{"compound": "ordered Pd5Zn0.5Cd0.5", "space_group": "C2/m, No. 12", "method": "MACE-MPA-0 (machine-learned potential)", "bulk modulus B [GPa]": 143}
{"compound": "ordered Mg0.5Hg0.5Te", "space_group": "I-42d, No. 122", "system": "at 3 gigapascals", "method": "PBEsol", "lowest zone-center optical phonon frequency (negative if imaginary) [cm⁻¹]": 13.17}
{"compound": "Ta3W2Mo", "space_group": "P3m1, No. 156", "method": "MS0", "mean atomic volume [A^3/atom]": 16.4}
{"compound": "La2Ni8PtSi", "space_group": "Immm, No. 71", "method": "PBEsol", "E_form [eV/atom]": -0.50}
{"compound": "zinc-blende BeS", "space_group": "F-43m", "system": "-1% biaxial strain in the (111) plane", "method": "r2SCAN", "lowest zone-center optical phonon frequency (negative if imaginary) [cm⁻¹]": 561.3, "κ_l,avg (300 K) [W/(m K)]": 164.9, "phonon thermal conductivity perpendicular to the c-axis at room temperature [W/(m K)]": 164.6, "c-axis component of the lattice thermal conductivity tensor at room temperature [W/(m K)]": 165.5, "orientation-averaged phonon thermal conductivity at room temperature for isotopically pure material [W/(m K)]": 180.4}
{"compound": "TaNbCSe2", "space_group": "P3m1, No. 156", "method": "rVV10", "D(E) averaged from about 0.2 eV below to about 0.2 eV above E_F [states/eV per atom]": 0.208, "G_VRH [GPa]": 44.35, "E_VRH [GPa]": 109.9, "elastic constant C11 [GPa]": 235.9, "elastic constant C12 [GPa]": 48.74, "elastic constant C13 [GPa]": 21.85}
{"compound": "ordered Mg1.5Hg0.5PbS3", "space_group": "P3m1, No. 156", "method": "TASK", "theoretical band gap [eV]": 2.20}
{"compound": "Pt4NiHg", "space_group": "P4/mmm, No. 123", "method": "GAM", "theoretical band gap [eV]": 0.00}
{"compound": "FeGaGe", "space_group": "F-43m, No. 216", "method": "PBEsol", "mean atomic volume [A^3/atom]": 14.6}
{"compound": "Sn4HgPbS2Te4", "space_group": "Cm, No. 8", "method": "r2SCAN", "lowest zone-center optical phonon frequency (negative if imaginary) [cm⁻¹]": 27.75}
{"compound": "Zr4GaSi", "space_group": "I422, No. 97", "method": "BEEF-vdW", "D(E) averaged from about 0.2 eV below to about 0.2 eV above E_F [states/eV per atom]": 0.782}
{"compound": "Sr2LaRu3O9", "space_group": "P-3m1", "method": "SOGGA", "magnetic moment per atom [Bohr magnetons per atom]": 0.27}
{"compound": "Sr2CdSb2", "space_group": "Cmc21, No. 36", "system": "-0.5% uniaxial strain parallel to [001]", "method": "AM05", "mean atomic volume [A^3/atom]": 33.0}
{"compound": "CuCN", "space_group": "P6mm, No. 183", "method": "optB88-vdW", "remark": "doubtful: it relaxed to a cell whose proportions differ from the given one's by over 8%", "mean atomic volume [A^3/atom]": 15.6}
{"compound": "LaH2I", "space_group": "P-3m1, No. 164", "method": "vdW-DF3-opt2", "electron effective mass [mₑ]": 0.98}
{"compound": "HfTaF6", "space_group": "Fm-3m", "method": "r2SCAN", "remark": "doubtful: a missing or small moment may come from starting with too little spin, or none; without LO-TO splitting", "highest phonon wavenumber at q = 0 (without LO–TO splitting) [cm⁻¹]": 518}
{"compound": "K2SnNbO6", "space_group": "Fm-3m", "method": "PBEsol", "D(E) averaged from about 0.2 eV below to about 0.2 eV above E_F [states/eV per atom]": 0.504, "G_VRH [GPa]": 88.71, "E_VRH [GPa]": 223.8, "elastic constant C11 [GPa]": 323.7, "elastic constant C12 [GPa]": 72.99, "elastic constant C44 [GPa]": 70.17}
{"compound": "Ni4ZnAl3", "space_group": "P4/mmm, No. 123", "method": "PET-OMat-S (machine-learned potential)", "elastic constant C44 [GPa]": 113.8, "Poisson's ratio from the Hill-averaged bulk and shear moduli": 0.331, "polycrystalline P-wave velocity [km s⁻¹]": 5.958, "shear sound speed (polycrystalline) [km s⁻¹]": 2.995, "Debye temperature derived from elastic moduli [K]": 436.6}
{"compound": "WReSSe3", "space_group": "Pmn21, No. 31", "method": "vdW-DF3-opt1", "E_form [eV/atom]": -0.46}
{"compound": "Hf3Se2", "space_group": "I4/mmm", "method": "r2SCAN+rVV10", "lowest zone-center optical phonon frequency (negative if imaginary) [cm⁻¹]": 73.29}
{"compound": "InAl2P3", "space_group": "Imm2, No. 44", "system": "(001)-plane biaxial strain: +2.4%", "method": "M05", "theoretical lowest direct band-gap energy E_dir [eV]": 3.498}
{"compound": "GeIBr2", "space_group": "C2/m", "system": "at 8 GPa", "method": "optB88-vdW", "mean atomic volume [A^3/atom]": 27.6}
{"compound": "CdAlSiN3", "space_group": "P21, No. 4", "method": "PBEsol", "ε(0)": 10.7}
{"compound": "MgCN2", "space_group": "Pnma, No. 62", "system": "at 1.5 gigapascals", "method": "r2SCAN", "remark": "without LO-TO splitting", "highest phonon wavenumber at q = 0 (without LO–TO splitting) [cm⁻¹]": 2180}
{"compound": "Ag2In", "space_group": "R3m", "method": "PBEsol", "bulk resistivity at room temperature [uOhm cm]": 6.8}
{"compound": "Ca5NbO6", "space_group": "C2/m, No. 12", "system": "+2.4% uniaxial strain parallel to [100]", "method": "PBEsol", "lowest zone-center optical phonon frequency (negative if imaginary) [cm⁻¹]": 169.0}
{"compound": "Ta3AlC2", "space_group": "P63/mmc, No. 194", "system": "+1.5% uniaxial deformation along [0001], cell otherwise fixed", "method": "optB88-vdW", "D(E) averaged from about 0.4 eV below to about 0.4 eV above E_F [states/eV per atom]": 0.193}
{"compound": "ZrPd8", "space_group": "I4/mmm, No. 139", "method": "LDA", "remark": "doubtful: it includes the strain energy of another functional's geometry", "E_form [eV/atom]": -0.42}
{"compound": "MgV2S4", "space_group": "C2/m", "method": "SOGGA", "theoretical band gap [eV]": 0.00}
{"compound": "CuCrO2", "space_group": "Cmcm, No. 63", "system": "at 1.5 gigapascals", "method": "LDA", "theoretical band gap [eV]": 1.01, "measured": "CuCrO2 (R-3m) at ambient pressure: band gap 3.2 eV"}
{"compound": "Pb2HgSSe2", "space_group": "Imm2", "method": "PBEsol", "mean atomic volume [A^3/atom]": 25.6}
{"compound": "ZrV2Ga4", "space_group": "I4/mmm, No. 139", "method": "HSE06", "mean atomic volume [A^3/atom]": 15.2}